Simulation summary

1. orthorhombic Y$_2$NiPt in Amm2: r²SCAN ρ 8.44 g/cm^3, E$_{compound}$ − E$_{competing}$ phases 0 meV/atom, E$_{coh}$ per atom 5.51 eV atom⁻¹, N(E$_F$) 0.73 per eV per atom
2. FeCl3 in Pnnm: r2SCAN+U+rVV10 ρ 3.14 g/cm^3 [measured: FeCl3 (R-3): density 2.898 g/cm³ (298 K)]
3. La2GeBr2 in R-3m: vdW-DF-cx ρ 5.13 g/cm^3
4. tetragonal CuMnBr$_4$ in P$\bar{4}$2c: r2SCAN+rVV10 ρ 4.24 g/cm^3, E$_{compound}$ − E$_{competing}$ phases 98 meV/atom, E$_{coh}$ per atom 2.96 eV atom⁻¹
5. MnNbO4 in C2/m: r²SCAN ρ 4.59 g/cm^3, E$_{compound}$ − E$_{competing}$ phases 22 meV/atom, E$_{coh}$ per atom 6.04 eV atom⁻¹ [measured: MnNbO4 (rutile, P42/mnm): density 5.02 g/cm³ (293 K, pycnometry)]
6. orthorhombic PbSeO$_3$ in Pnma: GGA-PBE ρ 6.43 g/cm^3, E$_{compound}$ − E$_{competing}$ phases 9 meV/atom, E$_{coh}$ per atom 4.00 eV atom⁻¹ [measured: PbSeO3 (monoclinic, P21/m): density 7 g/cm³ (298 K)]
7. monoclinic Sc$_3$NiSi$_3$ in C2/m: r²SCAN ρ 3.95 g/cm^3, E$_{compound}$ − E$_{competing}$ phases -3 meV/atom, E$_{coh}$ per atom 5.28 eV atom⁻¹, N(E$_F$) 0.47 per eV per atom
8. orthorhombic LiPbCuO$_4$ in Imma: r²SCAN ρ 6.48 g/cm^3, E$_{compound}$ − E$_{competing}$ phases 88 meV/atom, E$_{coh}$ per atom 3.86 eV atom⁻¹
9. orthorhombic GdNiZnGa$_3$ in Cmcm: r2SCAN+rVV10 ρ 8.23 g/cm^3, E$_{compound}$ − E$_{competing}$ phases 12 meV/atom, E$_{coh}$ per atom 3.87 eV atom⁻¹, N(E$_F$) 0.26 per eV per atom
10. tetragonal BaCu$_2$Sb$_2$ in I4/mmm: r²SCAN ρ 6.96 g/cm^3, E$_{compound}$ − E$_{competing}$ phases 33 meV/atom, E$_{coh}$ per atom 3.50 eV atom⁻¹, N(E$_F$) 0.35 per eV per atom
11. orthorhombic RbFeBr$_3$ in Amm2: GGA-PBE ρ 4.08 g/cm^3, E$_{compound}$ − E$_{competing}$ phases 26 meV/atom, E$_{coh}$ per atom 2.96 eV atom⁻¹
12. monoclinic Rb$_2$ZrSnS$_4$ in C2/c: r2SCAN+rVV10 ρ 4.02 g/cm^3, E$_{compound}$ − E$_{competing}$ phases 2 meV/atom, E$_{coh}$ per atom 4.36 eV atom⁻¹
13. tetragonal Ba$_5$Tl$_2$Bi in I4/mcm: r2SCAN+rVV10 ρ 6.34 g/cm^3, E$_{coh}$ per atom 2.98 eV atom⁻¹, N(E$_F$) 0.67 per eV per atom
14. orthorhombic HfZr$_2$Si$_6$ in Cmcm: r²SCAN ρ 5.90 g/cm^3, E$_{compound}$ − E$_{competing}$ phases 2 meV/atom, E$_{coh}$ per atom 5.71 eV atom⁻¹, N(E$_F$) 0.22 per eV per atom
15. rhombohedral SrCoGe$_2$O$_6$ in R3: r2SCAN+U ρ 4.98 g/cm^3, E$_{compound}$ − E$_{competing}$ phases 37 meV/atom
16. rhombohedral LiHoS$_2$ in R$\bar{3}$m: r²SCAN ρ 4.87 g/cm^3, E$_{compound}$ − E$_{competing}$ phases -59 meV/atom